LDA gives the (1 1 0) face of orthorhombic Zr3FeN (space group Cmcm) (12.5 Å slab) (remark: doubtful: it includes the strain energy of another functional's geometry) a surface energy γ of 2.19 J m⁻².
MS1 predicts that rhombohedral MgHfAs2 (space group R3m) has a density of states within about 0.4 eV of the Fermi energy of 0.228 states/eV per atom.
r2SCAN+SOC predicts that a lithium-for-zinc substitution (Li_{Zn}) in rhombohedral Cd3ZnS4 (space group R3m) (substituted fraction x = 1/4) has an energy of substitution of 0.48 eV.
r2SCAN predicts that the (100) surface of SrScSb (space group P4/nmm) (11.3 Å film) has a surface energy γ of 0.81 J m⁻².